Calculated properties

At the mBEEF level, CsBe4Sb3 [P4/mmm] shows a cell volume per atom of 24 Å³/atom.